r2SCAN+rVV10//rev-vdW-DF2 run on reaction IrCp(CO)2* → IrCp(CO)* + CO* on Ir(211) (remark: the same calculation in rev-vdW-DF2 missed its lab check; it probably has a faster way to split) finished: TS energy vs. gas-phase reactant = -5.45 eV
optB88-vdW//rev-vdW-DF2 run on CH3OH* dissociation to CH3O* and H* on the Ru(0001) surface with 1.9 preadsorbed EtCp ligands per nm², 1.59 nm² cell (remark: the same calculation in rev-vdW-DF2 missed its lab check on clean surfaces' barriers; any barrier to entering the layer is left out) finished: TS energy vs. gas-phase reactant = 0.01 eV
RPBE//rev-vdW-DF2 run on the reaction Mo(PhEt)2* → Mo(cyclo[C(CHCH3)CHCHCHCHCH])(PhEt)* + H* on Mo(110) precovered with 4.6 CN per nm², 1.75 nm² cell, PhEt: ethylbenzene (remark: any barrier to entering the layer is left out) finished: TS energy vs. gas-phase reactant = 1.80 eV
r2SCAN+rVV10//rev-vdW-DF2 run on the reaction Rh(acac)3* → Rh(CH3C(O)CHC(CH2)O)(acac)2* + H* on Rh(111) precovered with 3.8 NH per nm², 1.57 nm² cell, acac: acetylacetonate (remark: the same calculation in rev-vdW-DF2 missed its lab check on clean surfaces' barriers; any barrier to entering the layer is left out; the slab's lower magnetic state isn't used) finished: TS energy vs. gas-phase reactant = -1.78 eV
r2SCAN+rVV10//rev-vdW-DF2 run on elementary step CH3NH2* + * → CH2NH2* + H* on RuAl(100) with Al termination (remark: the same calculation in rev-vdW-DF2 missed its lab check) finished: TS energy vs. gas-phase reactant = 0.33 eV
rev-vdW-DF2 run on reaction Si3H8* → SiH3SiH2* + SiH3* on Si-terminated C54-TiSi2(111) precovered with 10.3 Cl per nm², 1.36 nm² cell (remark: this method missed its lab check on clean surfaces' barriers; the layer has a lower arrangement that the search missed; the saddle has no imaginary mode on a rigid slab; the surface itself rearranges; counts from the reactant's rearranged layer; the top may be too high, as its layer is in a higher form than the reactant's; may include a further rebuilding of the surface) finished: TS energy vs. gas-phase reactant = 1.87 eV
r2SCAN+rVV10//rev-vdW-DF2 run on bond-breaking step that turns adsorbed SiI4 into adsorbed SiI3 plus iodine adatom on Co/Si-terminated CoSi(100) (remark: the same calculation in rev-vdW-DF2 missed its lab check; the slab's lower magnetic state isn't used; further bonds break past the saddle) finished: TS energy vs. gas-phase reactant = -3.51 eV
RPBE//rev-vdW-DF2 run on reaction AlH(CH3)2* → Al(CH3)2* + H* on Al-terminated θ-CuAl2(001) precovered with 2.2 acac per nm², 1.83 nm² cell, acac: acetylacetonate (remark: the layer has a lower arrangement that the search missed; the surface itself rearranges; counts from the reactant's rearranged layer) finished: TS energy vs. gas-phase reactant = 0.10 eV
RPBE//rev-vdW-DF2 run on the reaction Ru(dmbd)(CO)3* → Ru(CO)3* + dmbd* on Ru/Si-terminated CsCl-type RuSi(110), dmbd: 2,3-dimethylbutadiene (remark: the path may rise further; only an estimate, as no saddle converged) finished: TS energy vs. gas-phase reactant = 1.34 eV
RPBE//rev-vdW-DF2 run on the reaction MoOCl4* → MoOCl3* + Cl* on Si-terminated tetragonal MoSi2(112) precovered with 16.9 Si per nm², 1.24 nm² cell (remark: the layer has a lower arrangement that the search missed; the saddle has no imaginary mode on a rigid slab; the surface itself rearranges; counts from the reactant's rearranged layer; the saddle is mainly another motion than the bond's breaking) finished: TS energy vs. gas-phase reactant = -0.99 eV, change in transition-state energy from the clean surface, with both energies relative to the gas = 0.49 eV
RPBE//rev-vdW-DF2 run on SiCl3F_ads → SiCl2F_ads + Cl_ads on silicon-terminated tetragonal WSi2(112) (remark: DFT didn't follow the whole path; the saddle is mainly another motion than the bond's breaking) finished: TS energy vs. gas-phase reactant = 0.86 eV
r2SCAN+rVV10//rev-vdW-DF2 run on reaction Al(iPr-amd)Cl2* → Al(iPr-amd)Cl* + Cl* on Al/Co-terminated CoAl(110), iPr-amd: N,N'-diisopropylacetamidinate (remark: the same calculation in rev-vdW-DF2 missed its lab check; the slab's lower magnetic state isn't used) finished: TS energy vs. gas-phase reactant = -1.69 eV